First-principles data

When tetragonal AsGaPt2Zr2 [No. 122] is calculated with HSE, the calculated minimum direct band gap is 1.491 eV.
We ran GGA-PBEsol on tetragonal HgNaO4Sb [No. 82] (remark: doubtful) and found that its relative permittivity ε_r (electronic contribution, averaged over directions) is 3.828 and its n_avg (long-wavelength limit, mean over directions) is 1.957.
We ran MACE-MPA-0 (machine-learned potential) on rhombohedral AlAs3N4 [No. 160] and found that its formation enthalpy is 0.12 eV/atom.
We ran BEEF-vdW on LiCdAs [R-3m] and found that its calculated band gap is 0.00 eV.
Experimentally, ZnS0.5Te0.5 (alloy) has a band gap of 2.36 eV. When trigonal ordered ZnS0.5Te0.5 [No. 156] is calculated with DFT-LDA, the calculated band gap is 0.17 eV.
When tetragonal Cs2F5Fe [No. 123] is calculated with HISS, the bulk modulus is 24 GPa.
When tetragonal ordered MgS0.4Te0.6 [No. 119] is calculated with HSE, the calculated minimum direct band gap is 3.131 eV.
We ran HSE06+BSE on tetragonal Ca4O5Zn [No. 79] ([001], [110] shear strain component = +3.6%) and found that its n_BSE(589 nm) is 2.048.
We ran GGA-PBEsol on rhombohedral Cd6MgSe6Te [No. 160] and found that its atomic volume is 28.7 Å3/atom.
When trigonal Cd5HgSe2Te4 [No. 156] is calculated with PET-OMat-S (machine-learned potential), the bulk modulus is 36 GPa.
Measurements on unstrained MgSiO3 (enstatite, Pbca) find a band gap of 8.8 eV (300 K, normal-incidence specular reflectance). We ran DD-r2SCANH on MgSiO3 post-perovskite [Cmcm] (-1% uniaxial strain along [010]) and found that its calculated minimum direct band gap is 9.088 eV.
Measurements on unstrained WOCl4 (tetragonal, I4) find a = 8.463, c = 3.989 Å (X-ray powder diffraction) and a density of 3.95 g/cm³. When WOCl4 [I4] (-1% biaxial strain in the (001) plane) is calculated with r2SCAN+rVV10, the cell parameter a is 8.344 Å, the unit-cell parameter c is 3.910 Å, the density is 4.168 g/cm3, the mean distance to the closest neighbouring atom is 2.104 Å, the minimum distance from Cl to its nearest neighbors is 2.291 Å and the first-shell Cl bond distance (max.) is 2.291 Å.